compound, space group, system, theory, remark, result
"cubic ZnS:Ga (F-43m) with Ga_Zn on 1.56% of Zn sites, 4.0×10²⁰ cm⁻³", -, "without spin-orbit coupling, periodic arrangement of neutral dopant atoms, undoped bulk r2SCAN cell dimensions", TASK on r2SCAN geometries, not checked against measurements, computed mean energy of the minority-spin Ga s level in the gap (above the valence band edge) 3.81 eV; computed bottom of the minority-spin Ga s level in the gap (above the valence band edge) 3.59 eV; computed top of the minority-spin Ga s level in the gap (above the valence band edge) 3.85 eV; filling of the minority-spin Ga s level in the gap 0.0 %; share on Ga of the minority-spin Ga s level in the gap 43 %
amorphous oxide with a metal composition of In:Ga:Zn = 1:2:1, -, "O atom (bonded to 1 In, 2 Ga and 1 Zn; 3.68 Å from the defect) at interstitial H (charge -1; as H on metal; nearest metals Ga at 1.5 Å, Ga at 2.6 Å, Ga at 2.8 Å, Ga at 3.4 Å and Zn at 3.4 Å)", LAK on r2SCAN geometries, such values missed their lab check; a learned potential made the glass; usually not the lowest form at this charge; includes a lasting rearrangement of the glass, quadrupole coupling C_Q of ¹⁷O 1.86 MHz
P absorbed interstitially just beneath the TiSi(210) surface with Si/Ti termination, -, "axes b < c < a, 1.0 P atoms/nm², most stable site 2.15 to 4.3 Å deep", rev-vdW-DF2, "metastable, as a structure with a displaced host atom lies over 1 eV lower", vibrational frequency of P in the fixed host (lowest of three modes) 275 cm⁻¹; vibrational frequency of P in the fixed host (middle of three modes) 367 cm⁻¹; vibrational frequency of P in the fixed host (highest of three modes) 400 cm⁻¹
a-Ga2O3, -, "O atom (bonded to 3 Ga at 1.80 to 1.96 Å), defect-free, melt-quenched sample 6", DFT (r2SCAN), such values missed their lab check; a learned potential made the glass, quadrupole coupling C_Q of ¹⁷O 4.81 MHz; field-gradient asymmetry η 0.61
amorphous oxide with a metal composition of In:Ga:Zn = 2:1:2, -, "O atom (bonded to 2 In and 2 Zn at 1.98 to 2.27 Å), defect-free, melt-quenched sample 5", HSE06 on r2SCAN geometries, such values missed their lab check; a learned potential made the glass, quadrupole coupling C_Q of ¹⁷O 6.35 MHz
NbHF4 + AlH3 → NbH2F3 + AlH2F (gas-phase ligand exchange), -, -, ωB97M-V//ωB97X-D3(BJ), not checked against measurements, reaction enthalpy at 298 K -15.2 kJ/mol; Gibbs energy of reaction at 100 °C and 1 bar -20.3 kJ/mol; Gibbs energy of reaction at 200 °C and 1 bar -21.6 kJ/mol; Gibbs energy of reaction at 300 °C and 1 bar -22.8 kJ/mol; Gibbs energy of reaction at 400 °C and 1 bar -24.0 kJ/mol
reaction Ru(Me-amd)2(CO)2* → Ru(Me-amd)2(CO)* + CO* on Al-terminated RuAl(100) precovered with 4.3 C2H5 per nm², -, "1.61 nm² cell, Me-amd: N,N'-dimethylacetamidinate", rev-vdW-DF2, this method missed its lab check on clean surfaces' barriers, activation barrier from the adsorbed reactant 1.86 eV; energy of the transition state relative to the gas-phase reactant 0.92 eV
monoclinic HfO2, P2_1/c, "pair made of Zr at the Hf position and an O interstitial, charge +1, spin 1/2, about C1 symmetry, nucleus: O with 1 O at 1.37 Å, 1 Zr at 2.18 Å and 2 Hf at 2.58 to 2.78 Å, part of the defect and with the most spin", PBEsol on HSE06 geometries, "this charge is never the stable one; the sign means little, as η is near 1", quadrupole coupling eQVzz/h of ¹⁷O 12.5 MHz
HfB2, P6/mmm, "F trapped at a vacancy of Hf, F next to 6 B and 2 Hf, including the vacancy's formation, F taken from F2 gas, removed Hf referred to the pure element", DFT (r2SCAN), not checked against measurements, solution energy (without zero-point energy) 4.74 eV; solution energy (with zero-point energy) 4.76 eV
baddeleyite (ZrO2), -, "As at the O position, at the O site with 4 Zr neighbors (average distance 2.21 Å), spin moment 0 μB in the +3 charge state and 1 μB in the +2 charge state, with the +2 charge state in a metastable structure", HISS, it has rearranged away from the named sites; one charge is never the lowest (negative U); this method missed its lab check, transition level above valence band (+3/+2) 5.10 eV; transition level below conduction band (+3/+2) 1.03 eV
an O vacancy near the interface of SiO2 on Si0.75Ge0.25(001) strained to Si, -, "5.7 Å into the amorphous SiO2 from interface 1, total charge 0, reaction: Si-Si + a free H atom → Si• + H-Si, or a bridge of H", RPBE, one path at one site in one model; the start is hardly a minimum; not checked against measurements, energy of the initial state relative to the neutral site alone and a free H atom 0.12 eV
W substituting for Si at the coincidence interface of C54 TiSi2(001) with two sheets of graphene, -, "one solute atom per 0.59 nm², matched at 1:4 surface cells, rotated by 0.1°, graphene strained by -2.8% and -3.4%, with a the shortest axis and c the longest", RPBE+D4, "the same calculation in r2SCAN missed its lab check; an idealized interface, with no sites tried inside the graphene; may depend strongly on the coverage; the fracture surfaces are metastable", Rice-Wang change in the work of separation per solute atom (negative if embrittling) (solute on the TiSi2 fracture surface) -0.20 eV
decomposition of CH3CH2OH* to CH2CH2OH* + H* over Ru(0001) in the presence of coadsorbed cyclopentadienyl (Cp) at 1.9 nm⁻², -, surface cell area 1.59 nm², harmonic transition-state theory on rev-vdW-DF2, this method missed its lab check on clean surfaces' barriers, "log10 of the forward rate constant in s⁻¹ (200 °C) 5.8; log10 of the forward rate constant in s⁻¹ (300 °C) 6.9; log10 of the forward rate constant in s⁻¹ (400 °C) 7.7; log10 of the backward rate constant in s⁻¹ (300 °C, per site at unit coverages) 4.7"
a Ga vacancy near the interface of Al2O3 on Ga-terminated GaAs(001), -, "0.8 Å into the GaAs from interface 1, the upper cation-terminated (001) face of GaAs against Al2O3, at a site bonded to 2 As + 2 O", hybrid DFT (HSE06), one site in one model; a metastable level; includes a wider rearrangement of the stack; not converged with the cell's size; this method missed its lab check; includes rebonding, vertical level above valence band of GaAs (charge +1 to 0) 1.08 eV; relaxation energy after the vertical transition (charge +1 to 0) 0.52 eV; mass-weighted displacement ΔQ between the charge states (+1/0) 20.4 amu^½ Å
the gas-phase insertion RhCl3 + GeH2 → Rh(GeH2Cl)Cl2, -, -, ωB97X-D3(BJ), -, "Rh-Cl distance (broken bond, in the product) 3.55 Å; Rh-Cl Mayer bond order (broken bond, in the product) 0.06; Rh-Ge distance (new bond in the product) 2.39 Å; Rh-Ge Mayer bond order (new bond in the product) 0.83; Ge-Cl distance (new bond in the product) 2.14 Å; Ge-Cl Mayer bond order (new bond in the product) 1.04"
amorphous Al2SiO5, -, "reaction Si-O + HCl → Si-Cl + H-O of one molecule with one Si-O bond, at one 1.63 Å bond picked as typical, with the attacked Si bonded to 4 O, and the leaving O to 2 Si at an angle of 137° to the bond", rev-vdW-DF2 on r2SCAN+rVV10 geometries, the same calculation in r2SCAN+rVV10 missed its lab check on reaction energies; a learned potential made the glass; other bonds change too; the search is unsure in glasses with a metal; includes a lasting rearrangement of the glass, "reaction energy (from the free gas and the empty glass, negative if favourable) 1.37 eV"